clean GaP(110) surface, reaction PH3(g) → PH2* + H* (dissociative adsorption; PH2 goes to the Ga atom and H to the P atom) at two bonded surface atoms (bare Ga and bare P), calculated in a cell of 1.25 square nanometers
functional: r2SCAN+rVV10
remark: not checked against measurements
ΔE_ads of the pre-reaction complex (negative when bound): -0.88 eV
energy of reaction from isolated reactants to product: -0.86 eV

Cl-covered Si(110), reaction H2(g) + Cl* → H* + HCl(g) (exchange with a surface group; the two bonds swap partners) at a surface Si atom, 1.25 nm² cell
functional: rev-vdW-DF2//r2SCAN+rVV10
remark: not checked against measurements; includes the strain of a crowded layer
adsorption energy of the reactant before it reacts (negative values mean binding): -0.04 eV
reaction energy from separated reactants to separated products: 0.30 eV
reaction energy to the adsorbed product state, referenced to the separated reactants, before desorption: 0.09 eV
E_des of the gaseous product: 0.21 eV

Ge(100)-(2×1) with one OH and one H per dimer, all OH on the same side of the dimer row, reaction O-H* + BCl3 → O-BCl2* + HCl (first ligand exchange), cell cross-section 1.28 nm² parallel to the surface
functional: rev-vdW-DF2//r2SCAN+rVV10
remark: not checked against measurements
adsorption energy of the reactant before it reacts (negative values mean binding): -1.36 eV
reaction energy from separated reactants to separated products: -0.75 eV
reaction energy to the adsorbed product state, referenced to the separated reactants, before desorption: -0.94 eV
E_des of the gaseous product: 0.19 eV

clean alpha-Al2O3 (0001), reaction H2 → H* + H* (dissociative adsorption), cell cross-section 1.37 nm² parallel to the surface
functional: r2SCAN+rVV10
remark: not checked against measurements
adsorption energy of the reactant before it reacts (negative values mean binding): -0.23 eV
energy of the product relative to the separated reactants: -0.49 eV

clean (001) surface of silicon with 2×1 periodicity, reaction AsH3(g) → AsH2* + H* (dissociative adsorption; AsH2 goes to the Ga atom and H to the Si atom) at the two atoms of one dimer (bare Si and bare Ga), cell cross-section 2.36 nm² parallel to the surface
functional: HSE06-D3(BJ)//r2SCAN+rVV10
remark: not checked against measurements; the adsorbed state is at another site
adsorption energy of the reactant before it reacts (negative values mean binding): -1.09 eV

otherwise clean GaN(11-20), reaction H2O(g) + H* → OH* + H2(g) (exchange with a surface group; the molecule's H atom bonds to the surface group's H atom, and the rest of the molecule stays on the surface) at a surface Ga atom, calculated in a cell of 1.14 square nanometers
functional: RPBE//r2SCAN+rVV10
remark: not checked against measurements
ΔE_ads of the pre-reaction complex (negative when bound): -1.09 eV
reaction energy from separated reactants to separated products: -0.31 eV
ΔE_rxn from separated reactants to products still adsorbed on the surface: -0.22 eV
desorption energy E_des of the gaseous product: -0.08 eV

β-Si3N4(0001) with 6.0 surface NH2 and 6.0 surface NH species per square nanometre, reaction N-H* + SiMe3Cl → N-SiMe2Cl* + CH4 (first ligand exchange), cell cross-section 1.50 nm² parallel to the surface
functional: ωB97M-V//r2SCAN+rVV10
remark: not checked against measurements
adsorption energy of the reactant before it reacts (negative values mean binding): -0.47 eV
reaction energy from separated reactants to separated products: -1.08 eV
reaction energy to the adsorbed product state, referenced to the separated reactants, before desorption: -1.25 eV
E_des of the gaseous product: 0.17 eV

clean anatase TiO2(101), etch step *Ti + *OH + HCl(g) → *Ti-Cl + H2O(g) (HCl turning OH into H2O; once the site has reacted with 1 HCl), simulation cell with a 1.16 nm² cross-section parallel to the surface
functional: HSE06-D3(BJ)//r2SCAN+rVV10
remark: not checked against measurements
ΔE_ads before reaction (negative if bound): -0.73 eV
reaction energy from the separated reactants to the separated products: -0.06 eV
reaction energy to the adsorbed products, referenced to the separated reactants, excluding desorption: -0.74 eV
desorption energy (E_des) of the gas-phase product: 0.69 eV

F/α-cristobalite SiO2(101) at a coverage of 4.9 nm⁻², etch step (*O)3SiF + ClF3(g) → (*O)2SiF2 + *OClF2 (ClF3 breaking the Si-O back bond), computational cell spanning 1.63 nm² in the surface plane
functional: RPBE//r2SCAN+rVV10
remark: not checked against measurements
ΔE_ads prior to reaction (< 0 when bound): 0.20 eV

adsorbate-free Rh(111), reaction MoCl5 → MoCl4* + Cl* (dissociative adsorption), cell cross-section 0.99 nm² parallel to the surface
functional: rev-vdW-DF2//r2SCAN+rVV10
remark: not checked against measurements; its electronic state is in doubt; r2SCAN+rVV10's magnetism here may be an artefact
adsorption energy of the reactant before it reacts (negative values mean binding): -4.32 eV
energy of the product relative to the separated reactants: -4.53 eV
energy of the product at the best site found, relative to the separated reactants: -4.58 eV

bare (10-10) face of hexagonal wurtzite ZnO, ligand transfer O* + Hacnac → O-H* + acnac* (acnac = 4-iminopent-2-en-2-olate), which hands acnac to a top Zn atom (originally bonded to 3 O), simulation cell with a 1.34 nm² cross-section parallel to the surface
functional: RPBE//r2SCAN+rVV10
remark: not checked against measurements
ΔE_ads before reaction (negative if bound): -0.44 eV
E(product) − E(separated reactants): -0.16 eV
reaction energy (from the separated reactants to the product, in the surface's lowest form found): -0.91 eV

α-AlF3, (11-20) surface, ligand transfer F* + Al(CH3)3 → CH3* + AlF(CH3)2, which hands CH3 to a top Al atom (originally bonded to 5 F), simulation cell with a 1.39 nm² cross-section parallel to the surface
functional: RPBE//r2SCAN+rVV10
remark: not checked against measurements
ΔE_ads before reaction (negative if bound): -0.66 eV
reaction energy from the separated reactants to the separated products: -0.22 eV
reaction energy to the adsorbed products, referenced to the separated reactants, excluding desorption: -0.93 eV
desorption energy (E_des) of the gas-phase product: 0.71 eV

(100)-oriented TiN with a clean surface, etch step *NH + HF(g) → F (on 1 Ti) + *NH-H (HF splitting its H-F bond; once the site has reacted with 1 HF), simulation cell with a 1.16 nm² cross-section parallel to the surface
functional: r2SCAN+rVV10
remark: not checked against measurements
ΔE_ads before reaction (negative if bound): -1.23 eV
E(product) − E(separated reactants): -0.59 eV

(100)-(2×1) Si0.5Ge0.5 with one Cl on each dimer atom, etch step (*Si)2GeCl2 + Cl(g) → (*Si)GeCl3 + *Si• (Cl• breaking the Ge-Si back bond, from the Ge side; once the site has reacted with 1 Cl2), Ge site with initial d(Ge–Cl) = 2.14, 2.24 Å and d(Ge–Si) = 2.37, 2.46 Å, 1.22 nm² supercell
functional: rev-vdW-DF2//r2SCAN+rVV10
remark: not checked against measurements; includes the strain of a crowded layer; one random arrangement of the alloy; without the halogen atom's spin-orbit coupling
ΔE_ads before reaction (negative if bound): -0.41 eV

amorphous HfO2 with 6.7 F per nm², ligand transfer F* + HCOOH → HCOO* + HF, which hands HCOO to a top Hf atom (originally bonded to 5 F and 1 O), 1.19 nm² cell
functional: rev-vdW-DF2//r2SCAN+rVV10
remark: not checked against measurements; one patch of a glass that a learned potential made; the surface is metastable, as it has a lower form
ΔE_ads before reaction (negative if bound): -1.29 eV
reaction energy from the separated reactants to the separated products: -0.04 eV
reaction energy to the adsorbed products, referenced to the separated reactants, excluding desorption: -0.60 eV
desorption energy (E_des) of the gas-phase product: 0.56 eV
net reaction energy including product desorption, relative to the separated reactants, for the lowest-energy surface form found: -0.11 eV

amorphous InGaZnO4 with a surface OH concentration of 6.9 × 10¹⁴ cm⁻², etch step *In + *OH + HF(g) → *In-F + H2O(g) (HF turning OH into H2O, with its F going to In), simulation cell with a 1.16 nm² cross-section parallel to the surface
functional: ωB97M-V//r2SCAN+rVV10
remark: not checked against measurements; one patch of a glass that a learned potential made; the surface is metastable, as it has a lower form
ΔE_ads before reaction (negative if bound): -0.83 eV
reaction energy from the separated reactants to the separated products: -0.44 eV
reaction energy to the adsorbed products, referenced to the separated reactants, excluding desorption: -1.03 eV
desorption energy (E_des) of the gas-phase product: 0.59 eV

otherwise H-covered Si(001)-2×1, with one Sn atom in the nearest like top site that isn't bonded to the site, reaction SiHCl3(g) → SiHCl2* + Cl* (dissociative adsorption) at the two atoms of one dimer (bare Si and bare Si), 2.36 nm² cell
functional: HSE06-D3(BJ)//r2SCAN+rVV10
remark: not checked against measurements
adsorption energy of the reactant before it reacts (negative values mean binding): -0.54 eV
energy of the product relative to the separated reactants: -2.66 eV

Si(001)-(2×1) with spectator H adatoms and a single C atom in the closest equivalent top-layer site without a direct bond to the reaction site, reaction Ge2H6(g) → GeH3* + GeH3* (dissociative adsorption) at the two atoms of one dimer (bare Si and bare Si), cell cross-section 2.36 nm² parallel to the surface
functional: rev-vdW-DF2//r2SCAN+rVV10
remark: not checked against measurements
adsorption energy of the reactant before it reacts (negative values mean binding): -0.45 eV
energy of the product at the best site found, relative to the separated reactants: -2.46 eV

unpassivated monoclinic ZrO2(-111) surface, reaction HfCl4 → HfCl3* + Cl* (dissociative adsorption), cell cross-section 1.33 nm² parallel to the surface
functional: ωB97M-V//r2SCAN+rVV10
remark: not checked against measurements
adsorption energy of the reactant before it reacts (negative values mean binding): -3.70 eV
energy of the product relative to the separated reactants: -3.25 eV
energy of the product at the best site found, relative to the separated reactants: -3.65 eV

InF3(01-12) surface, ligand transfer F* + HCl → Cl* + HF, which hands Cl to a top In atom (originally bonded to 6 F), simulation cell with a 1.17 nm² cross-section parallel to the surface
functional: r2SCAN+rVV10
remark: not checked against measurements
ΔE_ads before reaction (negative if bound): -0.40 eV
reaction energy from the separated reactants to the separated products: -0.31 eV
reaction energy to the adsorbed products, referenced to the separated reactants, excluding desorption: -1.05 eV
desorption energy (E_des) of the gas-phase product: 0.74 eV

clean AlN(10-10), reaction Mg(C5H5)2(g) → MgC5H5* + C5H5* (dissociative adsorption; MgC5H5 goes to the N atom and C5H5 to the Al atom) at two bonded surface atoms (bare Al and bare N), 1.23 nm² cell
functional: ωB97M-V//r2SCAN+rVV10
remark: not checked against measurements; crowded by its periodic images
adsorption energy of the reactant before it reacts (negative values mean binding): -3.60 eV

amorphous-phase AlOF, ligand transfer F* + AlCl(CH3)2 → Cl* + AlF(CH3)2, which hands Cl to a top Al atom (originally bonded to 4 F and 2 O), simulation cell with a 1.39 nm² cross-section parallel to the surface
functional: HSE06-D3(BJ)//r2SCAN+rVV10
remark: not checked against measurements; one site of one small amorphous model; the starting site has a lower form
ΔE_ads before reaction (negative if bound): -1.71 eV
reaction energy from the separated reactants to the separated products: 0.18 eV
reaction energy to the adsorbed products, referenced to the separated reactants, excluding desorption: -1.99 eV
desorption energy (E_des) of the gas-phase product: 2.17 eV
net reaction energy including product desorption, relative to the separated reactants, for the lowest-energy surface form found: 0.05 eV

bare GaN(10-10) slab with one Al replacing the nearest like top-layer atom that is not bonded to the active site, reaction NH3(g) → NH2* + H* (dissociative adsorption; NH2 goes to the Ga atom and H to the N atom) at two bonded surface atoms (bare Ga and bare N), cell cross-section 1.32 nm² parallel to the surface
functional: rev-vdW-DF2//r2SCAN+rVV10
remark: not checked against measurements; the adsorbed state is at another site
adsorption energy of the reactant before it reacts (negative values mean binding): -1.88 eV

adsorbate-free Al(111), reaction MoCl5 → MoCl4* + Cl* (dissociative adsorption), cell cross-section 1.10 nm² parallel to the surface
functional: rev-vdW-DF2//r2SCAN+rVV10
remark: not checked against measurements
adsorption energy of the reactant before it reacts (negative values mean binding): -3.45 eV
energy of the product relative to the separated reactants: -3.99 eV
energy of the product at the best site found, relative to the separated reactants: -4.17 eV